{"formula": "amorphous Ge2As3Se5 with one added Co atom", "case": "charge state +3, averaged over the lowest-energy site in each cell", "xc": "DFT (r2SCAN)", "remark": "a learned potential made the glass; the guest binds to a flaw of the glass in some cells; charge or spin leaves the guest in some cells", "atoms-in-molecules (AIM) charge on Co [e]": 0.54, "net magnetic moment (spin) [μ_B]": 1}
{"formula": "amorphous GaZnO_x (Ga/Zn = 2/1)", "case": "H atom (neighbours Zn at 1.71 Å (which has 3 O), Ga at 1.84 Å (3 O); nearest O at 2.47 and 2.51 Å) at an O vacancy with one H 3.0 Å away (charge 0; as H on metal; the missing O was bonded to 2 Ga and 2 Zn; the metals nearest to the vacant site are Ga at 1.9 Å, Zn at 2.1 Å, Ga at 2.1 Å, Zn at 3.2 Å and Ga at 3.2 Å)", "xc": "DFT (r2SCAN)", "remark": "a learned potential made the glass; this form is never the stable one in HSE06", "local s spin magnetization inside the PAW sphere [electrons]": 0.024}
{"formula": "the aqueous cleavage of the Si-O bond of Si(OSiH3)F2-OSiH3 (a cluster model of SiO2) by HF2⁻", "case": "no further explicit waters, etchant at 1 mol/L, an alternative to the lowest path found, associative path", "xc": "r2SCAN-D4/SMD//B3LYP-D4", "remark": "this method missed its lab check; rough, as a constrained structure stands in for a saddle; with so few waters the barrier may be far off", "overall free-energy barrier ΔG‡ (25 °C, largest climb from the reactants or any earlier minimum) [kJ mol⁻¹]": 63.0}
{"formula": "amorphous InGaO_x (In/Ga = 3/1)", "case": "In atom (bonded to 5 O; 2.85 Å from the defect) at interstitial H (charge -1; as a hydroxyl; nearest metals In at 2.6 Å, In at 2.6 Å, In at 2.9 Å, In at 3.2 Å and In at 3.5 Å)", "xc": "DFT (r2SCAN)", "remark": "not checked against measurements; a learned potential made the glass; metals trap two of the electrons, and in HSE06 such forms are almost never as stable as charge +1; without the cell's charged background, about 0.2 eV higher per unit of positive charge; with the core hole its sign may differ", "In 1s binding energy shift in the initial-state approximation, relative to the In mean in the pristine film [eV]": -0.20, "initial-state In 1s core-level shift (CLS) from the same atom's binding energy in the pristine structure [eV]": -0.13}
{"formula": "N-vacancy defect near the interface of pseudomorphically strained Al0.25Ga0.75N on GaN(0001)", "case": "3.5 Å into the Al0.25Ga0.75N from interface 1, the Ga face, (0001), of GaN against Al0.25Ga0.75N, total charge +1, reaction: the N vacancy + H2 → 2 H on its cations", "xc": "HISS", "remark": "one path at one site in one model; the H2 is bound to the site; not checked against measurements", "forward activation energy [eV]": 0.19, "activation energy for the reverse reaction, Ea,r [eV]": 2.06, "reaction energy, ΔE [eV]": -1.87}
{"formula": "amorphous InGaZnO4 of low density (5.53 g/cm³)", "case": "O atom (bonded to 2 Ga and 1 Zn; 2.88 Å from the defect) at an O vacancy with one H 2.5 Å away (charge -1; as H on metal; the missing O was bonded to 4 In; the metals nearest to the vacant site are In at 1.9 Å, In at 2.0 Å, In at 2.5 Å, In at 2.7 Å and Ga at 3.6 Å)", "xc": "HSE06 on r2SCAN geometries", "remark": "such values missed their lab check; a learned potential made the glass; metals trap two of the electrons, and in HSE06 such forms are almost never as stable as charge +1; includes a lasting rearrangement of the glass", "C_Q(¹⁷O) [MHz]": 5.99}
{"formula": "hydroxylated monoclinic HfO2(-111) surface (2.3 terminal OH/nm², 2.3 bridging OH/nm²)", "case": "Cl atom (in Cl3Ge; bonded to Ge, and to Hf of the surface; one of 2 alike) of reacted GeCl4 (split into Cl3Ge (on Hf and O) and Cl (on Hf)), adsorbate coverage of 0.76 per nm²", "xc": "r2SCAN ΔSCF on r2SCAN+rVV10 geometries", "remark": "not checked against measurements; other products may be lower", "Cl 2p3/2 binding energy shift relative to Cl bonded to Ge in gas-phase GeCl4 [eV]": -2.77, "Cl 2p3/2 CLS in the initial-state approximation, relative to Cl bonded to Ge in isolated GeCl4 molecules [eV]": -1.27, "final-state component ΔE_final of the Cl 2p3/2 shift from Cl bonded to Ge in GeCl4 gas [eV]": -1.50}
{"formula": "GaAs", "sg": "No. 216", "case": "Zn on Ga's site at the As core of the perfect 60° dislocation, Burgers vector 1/2⟨110⟩, line along ⟨110⟩, glide plane (111), core structure: glide set, with a 5/7 ring and a single period, one defect per 16.0 Å of line", "xc": "DFT (r2SCAN)", "nearest-neighbor distance of Zn in bulk, q = -1 [Å]": 2.43, "Löwdin atomic charge on Zn in the bulk (q = -1) [e]": 1.26}
{"formula": "reactant complex of the gas-phase reaction MoH2Cp2 + SiCl(OSiH3)3 → MoHCp2Cl + SiH(OSiH3)3", "case": "singlet; second reactant: a molecular model of a chloride; surface modeled: silica", "xc": "ωB97X-D3(BJ)", "Si-H bond distance (bond that forms during the reaction) [Å]": 2.99, "Mayer bond index of the Si-H bond that the reaction creates": 0.03}
{"formula": "reaction of HfH(CH3O)3 with H2 to form HfH2(CH3O)2 and CH3OH in the gas phase", "xc": "CCSD(T)//ωB97X-D3(BJ)", "remark": "the same calculation in ωB97M-V missed its lab check on transition metals' reaction enthalpies", "enthalpy change of the reaction at 298 K [kJ mol⁻¹]": 181.7}
{"formula": "the reaction SiH2I2* → SiH2I* + I* on Co/Si-terminated CoSi(100) precovered with 13.7 Si per nm²", "case": "1.17 nm² cell", "xc": "harmonic transition-state theory on r2SCAN+rVV10//rev-vdW-DF2", "remark": "the same calculation in rev-vdW-DF2 missed its lab check on clean surfaces' barriers; the slab's lower magnetic state isn't used", "log10(kf/s⁻¹) at 200 °C": 8.7, "log10(kf/s⁻¹) at 300 °C": 9.3, "log10(kf/s⁻¹) at 400 °C": 9.7, "log10(k_rev/s⁻¹) at 300 °C, per site at unit coverages": -1.5, "log10 of the reactive sticking probability at 300 °C": -2.5}
{"formula": "interstitial H near the interface of SiO2 on the polar faces of Al0.25Ga0.75N", "case": "2.4 Å deep in amorphous SiO2, from the N-face Al0.25Ga0.75N(000-1) interface (no. 2), bonded to 1 O (charge +1) or 1 Ga (charge -1), EF at the Al0.25Ga0.75N valence-band edge, referred to H2 molecules", "xc": "HISS", "remark": "one site in one model; its depth differs with its charge; not checked against measurements", "formation energy for a defect charge of -1 [eV]": 3.98}
{"formula": "ScN", "sg": "No. 225", "case": "(211) cleavage, cleaved between atomic layers 0.92 Å apart, each surface terminated by both Sc and N", "xc": "r2SCAN+rVV10 on r2SCAN geometries", "remark": "not checked against measurements; may depend on the slab's thickness", "relaxed W_sep (1×1 cell, total for the two surfaces) [J/m^2]": 7.63}
{"formula": "Pd2Si", "sg": "No. 189", "case": "potassium diffusing by the vacancy mechanism, substitutional on the Pd site, paired with a Pd vacancy, chemical potentials limited by the elemental phases or spontaneous vacancy formation, competing compounds neglected", "xc": "RPBE on r2SCAN geometries", "remark": "the same calculation in r2SCAN missed its lab check; diffusion in real samples may be far faster", "activation energy of diffusion with equilibrium vacancies, Pd-rich [eV]": 2.13, "activation energy of diffusion with equilibrium vacancies, Si-rich [eV]": 1.13}
{"formula": "h-BN", "sg": "P63/mmc", "case": "C on B's site next to O on N's site, at the measured lattice, charge 0, atom: O with 2 B at 1.39 Å, part of the defect", "xc": "PBEsol ΔSCF on r2SCAN geometries", "remark": "such values missed their lab check", "ΔEB(O 1s) relative to O_N (q = +1) [eV]": -4.08}
{"formula": "formation of RhH(GeH3)Cl3 from RhCl3 and GeH4 by gas-phase oxidative addition", "xc": "ωB97M-V//ωB97X-D3(BJ)", "quantum tunnelling correction factor at 100 °C from the Eckart model for the highest transition state": 1, "quantum tunnelling correction factor at 200 °C from the Eckart model for the highest transition state": 1, "quantum tunnelling correction factor at 300 °C from the Eckart model for the highest transition state": 1, "quantum tunnelling correction factor at 400 °C from the Eckart model for the highest transition state": 1}